Calculated properties

With r²SCAN+rVV10//rev-vdW-DF2, we obtain for WOI4* → WI4* + O* on the Si-terminated tetragonal WSi2(112) surface (remark: the same calculation in rev-vdW-DF2 missed its lab check; the surface itself rearranges; only an estimate, as no saddle converged) an activation energy (Ea) relative to the adsorbed reactant state of 0.74 eV and an ETS relative to the gas-phase reactant of -3.37 eV.

Calculations on the elementary step Si2H6* → SiH3SiH2* + H* on the Si-terminated (111) surface of CoSi2 at a preadsorbed Si coverage of 16.1 nm⁻² (surface cell area 1.12 nm²) with rev-vdW-DF2 (remark: this method missed its lab check on clean surfaces' barriers) yield an activation energy (Ea) relative to the adsorbed reactant state of 0.57 eV, a reverse reaction barrier with respect to separately adsorbed products of 1.50 eV and an ETS relative to the gas-phase reactant of 0.22 eV.

Calculations on CNH2_ad → CNH_ad + H_ad on RhSi(011) (MnP-type, Si-terminated, axes b < a < c) with rev-vdW-DF2 (remark: this method missed its lab check) yield an activation energy (Ea) relative to the adsorbed reactant state of 1.04 eV.

Calculations on the reaction Al(hfac)I2* → AlI2* + hfac* on Al-terminated θ-CuAl2(001) (hfac: hexafluoroacetylacetonate) with optB88-vdW//rev-vdW-DF2 (remark: the same calculation in rev-vdW-DF2 missed its lab check; an adsorbate has partly split) yield an activation energy (Ea) relative to the adsorbed reactant state of 0.67 eV.

Calculations on CH3CO* dissociation into CH3* and CO* on Mo(110) with rev-vdW-DF2 (remark: this method missed its lab check) yield an activation energy (Ea) relative to the adsorbed reactant state of 1.37 eV.

Calculations on TaF* + * → Ta* + F* on Si-terminated TaSi2(10-12), with * a surface site with optB88-vdW//rev-vdW-DF2 (remark: the same calculation in rev-vdW-DF2 missed its lab check; the top lies below the separated reactants or products) yield an activation energy (Ea) relative to the adsorbed reactant state of 1.23 eV.

Calculations on the reaction Ru(CO)3* → Ru(CO)2* + CO* on Ru(0001) with RPBE//rev-vdW-DF2 (remark: only an estimate, as no saddle converged) yield an activation energy (Ea) relative to the adsorbed reactant state of 0.26 eV.

Calculations on the decomposition of surface-bound AlH2(CH3) to surface-bound AlH2 and CH3 on aluminum-terminated Al3Ta(110) with optB88-vdW//rev-vdW-DF2 (remark: the same calculation in rev-vdW-DF2 missed its lab check) yield an activation energy (Ea) relative to the adsorbed reactant state of 0.95 eV and an ETS relative to the gas-phase reactant of -1.19 eV.

Calculations on the reaction Al(Me-amd)(C2H5)* → Al(Me-amd)* + C2H5* on Al/Rh-terminated RhAl(110) (Me-amd: N,N'-dimethylacetamidinate) with RPBE//rev-vdW-DF2 yield an activation energy (Ea) relative to the adsorbed reactant state of 0.55 eV.

With r²SCAN+rVV10//rev-vdW-DF2, we obtain for the reaction CH2* → CH* + H* on W(110) (remark: the same calculation in rev-vdW-DF2 missed its lab check) an activation energy (Ea) relative to the adsorbed reactant state of 0.09 eV.

Calculations on Ir(CH3)(CO)3* dissociation into Ir(CO)3* and CH3* on the Al/Ir-terminated IrAl(110) surface with RPBE//rev-vdW-DF2 yield an activation energy (Ea) relative to the adsorbed reactant state of 1.23 eV.

Calculations on CuH* + * → Cu* + H* on Cu(111), with * a surface site with rev-vdW-DF2 (remark: this method missed its lab check) yield an activation energy (Ea) relative to the adsorbed reactant state of 0.02 eV.

Calculations on the decomposition of surface-bound CHCCH to surface-bound CHC and CH on aluminum-terminated RuAl(100) with rev-vdW-DF2 (remark: this method missed its lab check) yield an activation energy (Ea) relative to the adsorbed reactant state of 1.41 eV.

Calculations on scission of chemisorbed SiI2OH into adsorbed SiIOH and adsorbed I on CsCl-type RuSi(110) with Ru/Si termination with RPBE//rev-vdW-DF2 yield an activation energy (Ea) relative to the adsorbed reactant state of 0.20 eV.

Calculations on CHOH* dissociation into CH* and OH* on Pt(111) with rev-vdW-DF2 (remark: this method missed its lab check) yield an activation energy (Ea) relative to the adsorbed reactant state of 1.10 eV.

Calculations on transfer of one Cl atom from adsorbed cyclo[CH(SiCl3)CHCHCHCH] to the surface, giving cyclo[CH(SiCl2)CHCHCHCH]*, on the silicon-terminated (111) facet of NiSi2 with RPBE//rev-vdW-DF2 yield an activation energy (Ea) relative to the adsorbed reactant state of 1.68 eV and an ETS relative to the gas-phase reactant of 1.50 eV.